Calculations on a magnesium atom occupying a chromium lattice site (Mg_Cr) (4-fold site) in Ca₂Cr₂O₅ [Cm, no. 8] (1 in 8) with HISS (remark: not the ground state) yield a calculated largest spacing between adjacent energy levels near the Fermi level of 3.302 eV, a calculated ε(lowest unoccupied) − ε(highest occupied) of 3.302 eV, a net spin magnetic moment per cell of 20 μ_B and a maximum local spin moment of 2.575 μ_B.

Calculations on the (10-11) surface of Rh4Cu [R-3m] (4.6 Å film) with HSE12s yield a calculated energy gap of 0.00 eV.

Calculations on the (110) surface of YAuCuIn [F-43m] (4.8 Å film) with HSE06 yield a workfunction of 3.61 eV.

Calculations on the (100) facet of In₄GaP₅ [I-4, no. 82] (13.7 Å film) with HSE06 yield a surface energy γ of 1.03 J m-2.

With EV93, we obtain for 3R-AgNiO₂ a total magnetic moment per atom of 0.25 Bohr magnetons per atom.

With LDA, we obtain for Fe₂Ir₂O₇ [Fd-3m, no. 227] (remark: not the ground state) a total magnetic moment per atom of 0.66 Bohr magnetons per atom.

Calculations on a neutral selenium vacancy (V_Se) (next to 3 Li, 2 Mn and 1 Sc) in Li₂ScMnSe₄ [P2/m, no. 10] (32-atom cell) with r2SCAN yield a mean outward displacement of first-shell atoms from the defect site of 0.240 Å and a maximum host-atom displacement Δr_max of 0.345 Å.

With vdW-DF, we obtain for a (001)-oriented film of In₂HfO₅ (about 11 Å thick (on the ordered crystal's own axes)) an electron affinity of 4.09 eV.

With HISS, we obtain for a (10-10)-oriented film of MgPdGa (about 8 Å thick (on the ordered crystal's own axes), with Y for the outermost Ga) a calculated energy gap of 0.00 eV.

Calculations on Mn3Co5 [Pmm2] with PBEsol (remark: doubtful) yield a B_0 of 263 GPa.

Calculations on LaNiGe [P6₃/mmc, no. 194] with r2SCAN yield a calculated energy gap of 0.00 eV.

Calculations on the (001) surface of Zr2CuSi4 [Cmcm] (7.3 Å film) with EV93 yield a DOS within ~0.2 eV of E_F of 0.438 states/eV per atom.

Calculations on a (101)-oriented film of RbIF (about 8 Å thick (on the ordered crystal's own axes)) with HSE06 yield an electron affinity of 2.45 eV.

With PET-OMat-S (machine-learned potential), we obtain for ScRuSi [P-62m, no. 189] a volume per atom of 15.6 Å3/atom.

Calculations on the (100) facet of SrPt₂ZnGe [I-4m2, no. 119] (8.7 Å film) with HSE06 (remark: doubtful: it includes the strain energy of another functional's geometry) yield a surface energy γ of 0.96 J m-2.

With r2SCAN, we obtain for a neutral S vacancy in KCuS [P63/mmc] (24-atom cell) a mean outward displacement of first-shell atoms from the defect site of -1.028 Å and a maximum host-atom displacement Δr_max of 1.150 Å.

With LDA, we obtain for Ba₃ScPb₂O₉ [P-3m1, no. 164] a DOS within ~0.4 eV of E_F of 0.683 states/eV per atom.

Calculations on a phosphorus atom occupying an arsenic lattice site (P_As) (site 1 of 2) in Sc₄As₃Te [P6₃/mmc, no. 194] (1 in 18) with BEEF-vdW (remark: doubtful: it includes the strain energy of another functional's geometry) yield a substitution energy E_sub of -0.31 eV.

Calculations on CuPS [Pnma, no. 62] with PBEsol yield a DOS within ~0.4 eV of E_F of 0.122 states/eV per atom.

With r²SCAN+SOC, we obtain for LaRhGa [P6₃/mmc, no. 194] (remark: doubtful: it includes the strain energy of another functional's geometry) a formation enthalpy of -0.83 eV atom⁻¹.

Calculations on Ta₃W₂Mo [Cmmm, no. 65] with HLE17 yield a DOS within ~0.4 eV of E_F of 0.734 states/eV per atom.

With rev-vdW-DF2, we obtain for the (001) facet of rocksalt AgF [Fm-3m, no. 225] (9.8 Å film) an ionization potential of 6.45 eV.

With r2SCAN, we obtain for Ge substituting for O (site 2 of 2) in Cu4O3 [I41/amd] (8.33% Ge) a DOS within ~0.4 eV of E_F of 0.203 states/eV per atom, a spin polarisation of the electronic states near the Fermi level of -30.35 %, a net spin magnetic moment per cell of 5.969 μ_B and a maximum local spin moment of 0.621 μ_B.

With PBEsol, we obtain for a neutral lead vacancy (V_Pb) (site 2 of 2) in Pb₃CdSn₂S₆ [P-1, no. 2] (36-atom cell) a mean outward displacement of first-shell atoms from the defect site of 0.163 Å and a maximum host-atom displacement Δr_max of 0.606 Å.

With AM05, we obtain for Cd substituting for Al (12-fold site) in Mn3CoAl4 [P4/mmm] (1 in 16) a DOS within ~0.4 eV of E_F of 0.576 states/eV per atom, a spin polarisation of the electronic states near the Fermi level of -33.26 %, a net spin magnetic moment per cell of 29.48 μ_B and a maximum local spin moment of 2.561 μ_B.

With r2SCAN, we obtain for a cobalt atom occupying a nickel lattice site (Co_Ni) in PtPd₄Ni₄ [I4/mmm, no. 139] (1 in 12) a DOS within ~0.4 eV of E_F of 0.965 states/eV per atom, a spin polarisation of the electronic states near the Fermi level of -69.66 %, a net spin magnetic moment per cell of 17.5 μ_B and a maximum local spin moment of 2.283 μ_B.

Calculations on Cu substituting for Si in La3PdAl3Si2 [P31m] (1 in 12) with PBEsol yield a DOS within ~0.4 eV of E_F of 0.507 states/eV per atom.

With PET-OMat-S (machine-learned potential), we obtain for Nb4VMn5 [P4/mmm] a lowest optical-branch frequency at the BZ center (negative for an imaginary mode) of 59.18 cm^-1.

Calculations on the (10-11) surface of Co2AgSn4 [R-3m] (7.1 Å film) with PBEsol yield a workfunction of 4.35 eV.

Calculations on Cd₈Te₃Se₄S [Cm, no. 8] with Stillinger-Weber (force field) yield a B_0 of 50 GPa.

With rVV10+SOC, we obtain for CaRhAl5 [P4/mmm] a DOS within ~0.4 eV of E_F of 0.354 states/eV per atom.

With r²SCAN+D3(BJ)-ATM, we obtain for the (100) facet of Ca₂Pd₂In₃ [C2/m, no. 12] (9.5 Å film) a DOS within ~0.2 eV of E_F of 0.546 states/eV per atom.